{"formula": "a Si dangling bond (backed by three N) near the interface of Si3N4 on the polar faces of Al0.25Ga0.75N", "case": "5.1 Å into the amorphous Si3N4 from interface 2, the N face, (000-1), of Al0.25Ga0.75N against Si3N4, total charge 0, reaction: among the atoms of Si-H + NH3, a step that breaks Si-H, Si-H and N-H and forms Si-H, Si-H and H-N", "xc": "HISS", "remark": "one path at one site in one model; a more direct path may be much lower; not checked against measurements", "energy at the top of the reaction barrier, taking the isolated uncharged passivated site plus NH3 in vacuum as zero [eV]": 2.51}